DFT results

hydroxylated α-phase Al$_2$O$_3$(0001) at 15.3 bridging OH per nm², reaction O-H* + (O)2Zr(C5H5)(NMe2)* → (O)3Zr(C5H5)* + HNMe2 (later ligand exchange; following O-H* + ZrCp(NMe2)3 → O-Zr(C5H5)(NMe2)2* + HNMe2 and then O-H* + O-Zr(C5H5)(NMe2)2* → (O)2Zr(C5H5)(NMe2)* + HNMe2; the grafted Zr is bonded to three O of the surface), 1.37 nm² cell by HSE06-D3(BJ)//r²SCAN+rVV10 (remark: the proton has already passed before the step; the saddle may be that of another motion; the starting fragment isn't quite the equation's) → calculated gap of the thin slab with its surface states (at the transition state) 5.08 eV
F-covered Ge(110) with one adatom bound to each topmost Ge, etch step (*Ge)GeF3 + HF(g) → *GeH + GeF4(g) (HF breaking the last Ge-Ge back bond; once the site has reacted with 2 F2), 1.36 nm² cell by HSE06-D3(BJ)//r²SCAN+rVV10 (remark: its k-points omit Γ, so the gap may be too wide) → calculated gap of the thin slab with its surface states (before the step) 2.37 eV, highest occupied level of the slab (before the step, relative to vacuum) -7.99 eV, lowest unoccupied level of the slab (before the step, relative to vacuum) -5.62 eV, calculated gap of the thin slab with its surface states (at the transition state) 2.32 eV
OH-terminated α-quartz SiO$_2$(0001) (geminal silanols, 9.7 OH/nm²), etch step (*O)SiF3 + CH3F(g) → *OCH3 + SiF4(g) (CH3F breaking the last Si-O back bond; once the site has reacted with 1 HF), 1.44 nm² cell by HSE06-D3(BJ)//r²SCAN+rVV10 → calculated gap of the thin slab with its surface states (before the step) 7.45 eV, highest occupied level of the slab (before the step, relative to vacuum) -9.12 eV, lowest unoccupied level of the slab (before the step, relative to vacuum) -1.67 eV
Si(100)-2×1 with the dangling bond of every dimer atom saturated by one Cl, etch step (*Si)2(*SiCl)CCl + Cl2(g) → (*Si)2CCl2 + *SiCl2 (Cl2 breaking the C-Si dimer bond; C in place of the reacting Si atom), 1.18 nm² cell by HSE06-D3(BJ)//r²SCAN+rVV10 (remark: its k-points omit Γ, so the gap may be too wide) → calculated gap of the thin slab with its surface states (before the step) 1.91 eV, highest occupied level of the slab (before the step, relative to vacuum) -6.53 eV, lowest unoccupied level of the slab (before the step, relative to vacuum) -4.62 eV, calculated gap of the thin slab with its surface states (after the step, with any gaseous product gone) 1.97 eV, highest occupied level of the slab (after the step, with any gaseous product gone, relative to vacuum) -6.53 eV, lowest unoccupied level of the slab (after the step, with any gaseous product gone, relative to vacuum) -4.56 eV
AlN(0001) slab at 75 % F coverage, counted per top-layer Al, etch step *AlF + *N + HF(g) + HF(g) → *AlF-F + *N-H + HF(g) (HF splitting its H-F bond over AlF and N, with a second HF as the proton's relay), at a site with one N that starts bonded to Al at 1.91, Al at 1.93, Al at 1.94 and Al at 1.95 Å, 1.00 nm² cell by r²SCAN+rVV10 (remark: one edge is a state of the slab's back; other bonds change too; the polar slab has an unscreened field) → calculated gap of the thin slab with its surface states (after the step, with any gaseous product gone) 3.40 eV
GaN(10$\bar{1}$0) with each surface Ga terminated by one F and each surface N by one H, etch step *Ga + *NH2 + HF(g) → *Ga-F + NH3(g) (HF turning NH2 into NH3; once the site has reacted with 1 HF), 0.99 nm² cell by HSE06-D3(BJ)//r²SCAN+rVV10 → calculated gap of the thin slab with its surface states (before the step) 3.86 eV, highest occupied level of the slab (before the step, relative to vacuum) -8.99 eV, lowest unoccupied level of the slab (before the step, relative to vacuum) -5.13 eV, calculated gap of the thin slab with its surface states (after the step, with any gaseous product gone) 3.82 eV, highest occupied level of the slab (after the step, with any gaseous product gone, relative to vacuum) -8.96 eV, lowest unoccupied level of the slab (after the step, with any gaseous product gone, relative to vacuum) -5.14 eV
H-terminated Si(001)-(2×1) under −3.0% biaxial strain, neutral Bi atom on Si's site, 2.22 nm² cell by r²SCAN+rVV10 (remark: a state is metallic, and so sensitive to the k-mesh; its k-points omit Γ, so the gap may be too wide) → calculated gap of the thin slab with its surface states (with Bi in the third atomic layer (between the dimer rows)) 0.05 eV, calculated gap of the thin slab with its surface states (with Bi in the third atomic layer (under a dimer row)) 0.04 eV, calculated gap of the thin slab with its surface states (with Bi in the fourth atomic layer (between the dimer rows)) 0.04 eV, calculated gap of the thin slab with its surface states (with Bi in the fourth atomic layer (under a dimer row)) 0.02 eV, calculated gap of the thin slab with its surface states (with Bi in the sixth atomic layer) 0.02 eV, calculated gap of the thin slab with its surface states (with Bi in the ninth atomic layer) 0.03 eV
β-Si3N4(0001) with 6.0 NH2 and 6.0 NH per nm², reaction N-H* + N-Ga(NH2)2* → (N)2Ga(NH2)* + NH3 (condensation; following N-H* + GaMe3 → N-GaMe2* + CH4 and then N-GaMe2* + NH3 → N-GaMe(NH2)* + CH4 and then N-GaMe(NH2)* + NH3 → N-Ga(NH2)2* + CH4; the grafted Ga is bonded to one N and one NH2 of the surface), 1.50 nm² cell by HSE06-D3(BJ)//r²SCAN+rVV10 (remark: the saddle covers only part of the step) → calculated gap of the thin slab with its surface states (at the transition state) 3.62 eV